Simulation summary

Crystal, Symmetry, Case, Method, Remark, Result, experiment
ordered Al1.25Ga0.75NAs, "Cm, monoclinic", -, HSE06, -, DOS near EF (about ±0.4 eV) 0.059 states/eV per atom, -
NiPd4In, Cmmm, at 3 GPa, r2SCAN, -, DOS near EF (about ±0.2 eV) 0.655 states/eV per atom; degree of spin polarisation around EF -46.31 %; largest on-site spin moment 0.834 μ_B, -
Ti4Pd3Au, "Pm, monoclinic", -, r2SCAN+D3(BJ)-ATM, -, total magnetic moment per atom 0.31 μ_B/atom, -
ZnIrBr6, "P-3, trigonal", -, HSE06, doubtful: it includes the strain energy of another functional's geometry, ΔHf -0.51 eV per atom, -
MnCoCdSi, "P4mm, tetragonal", +3.6% (100) biaxial strain, revTPSS, -, total magnetic moment per atom 0.67 μ_B/atom, -
Ba2MnB2O6, C2/m, spins alternating (110) planes, r2SCAN+SOC, -, total magnetic moment per atom 0.00 μ_B/atom, -
FeCo3Ni, "P2_1/m, monoclinic", keeping the FeCo3Pt lattice, HSE06, -, DOS near EF (about ±0.2 eV) 0.291 states/eV per atom; degree of spin polarisation around EF -27.35 %; largest on-site spin moment 3.291 μ_B, -
ordered Mg0.2Zn0.8S0.2Se0.8, "R3m, rhombohedral", "(10-10) biaxial strain, ε∥ = +1.5%, ε⊥ = 0", r2SCAN, -, mean NN distance 2.447 Å; shortest Se–X distance (X in the first shell) 2.466 Å; maximum first-shell Se–neighbour separation r_max 2.611 Å, -
CsAsCl6, F-43m, on the lattice of CsVCl6, r2SCAN, doubtful, directional harmonic mean hole mass ⟨1/mh*⟩⁻¹ 2.311 mₑ, -
CaC2, "I4/mmm, tetragonal", -, GW (G0W0@PBE), -, computed electronic band gap 2.99 eV, -
ordered Ba0.5Sr0.5PtSi, "P-6m2, hexagonal", -, r2SCAN, -, computed electronic band gap 0.00 eV, -
C52H32N6, "P-1, triclinic", at 1 gigapascals, DD-RSH-CAM, -, computed electronic band gap 3.43 eV, -
Mg5ZnSSe5, R3, -, PBEsol, -, theoretical density 3.412 g/cc; mean NN distance 2.467 Å; lattice parameter a 7.186 Å; unit cell dimension c 20.04 Å; Zn-site bond length averaged over the 4 nearest neighbours 2.452 Å, -
SrCuAs, P63/mmc, -, HSE06, -, computed smallest direct gap 0.896 eV, -
BeSe2, "Pnnm, orthorhombic", at 6 gigapascals, HSE06, -, cell volume per atom 16.3 Å³ per atom, -
Cu4PbSiS4Se2, Cm, -2.4% biaxial strain in the (001) plane, HISS, doubtful, computed smallest direct gap 0.308 eV, -
HfAlNbN3, "P-3m1, trigonal", "P-3m1 ordered phase, 0% dissimilar pairs", HSE12s, -, computed electronic band gap 0.00 eV, -
TiPt2S2Se4, "P-3m1, trigonal", -, vdW-DF-cx, -, DOS near EF (about ±0.2 eV) 0.300 states/eV per atom, -
BAl4P4As, "I-4, tetragonal", -, GFN1-xTB (tight binding), -, "C44 54.32 GPa; νH 0.276; hardness (Vickers, empirical estimate) 6.383 GPa; polycrystalline longitudinal sound velocity 7.058 km/s; vt (polycrystal) 3.927 km/s; Debye temperature from elastic constants 485.9 K", -
ScAgOSe, "P4/nmm, tetragonal", -, GW (G0W0@r2SCAN), -, computed smallest direct gap 2.131 eV, -
In2Si, "Fm-3m, cubic", -, vdW-DF-cx, -, average electron speed at the Fermi level 9.136 10⁵ m/s, -
In5AlP4Sb2, "Cm, monoclinic", [010] axis strained uniaxially by +0.5%, r2SCAN, -, maximum first-shell Sb–neighbour separation r_max 2.832 Å; ⟨ε⊥⟩ -0.136 %, -
gamma-MoC, -, -, LDA, -, Debye temperature from elastic constants 835.2 K, MoC (phase not stated): Debye temperature 620 K
EuFCl, "P4/nmm, tetragonal", -, PBEsol, -, total magnetic moment per atom 2.33 μ_B/atom, -
ZrNbO4, Pmmm, -, r2SCAN+rVV10, -, DOS near EF (about ±0.4 eV) 0.418 states/eV per atom, -
MgLu3Rh3Cu2, Amm2, +0.8% biaxial strain in the (001) plane, PET-OMat-S (machine-learned potential), -, E_strain 1.003 meV per atom; ⟨σ∥⟩ (tension positive) 1.068 GPa, -
TiGe2SiO8, Cmmm, -, MACE-MPA-0 (machine-learned potential), without LO-TO splitting, highest Γ-point phonon frequency 834 cm⁻¹, -
CaMgCo4, F-43m, -, r2SCAN, doubtful: it includes the strain energy of another functional's geometry, ΔHf 0.10 eV per atom, -
Sr6FeCoC8, "P-1, triclinic", -, HSE06, -, computed electronic band gap 0.00 eV, -
TlPbBr3, "Pnma, orthorhombic", -, r2SCAN, -, ΔHf -1.16 eV per atom, -
Fe3Ni, Cmmm, -, LDA, -, DOS near EF (about ±0.2 eV) 1.127 states/eV per atom; average electron speed at the Fermi level 2.811 10⁵ m/s; degree of spin polarisation around EF -4.54 %; largest on-site spin moment 2.348 μ_B, -
NiAg2Cu4, "R3m, rhombohedral", -, PBEsol, -, lattice parameter a 2.649 Å; unit cell dimension c 44.40 Å; theoretical density 9.758 g/cc; mean NN distance 2.530 Å, -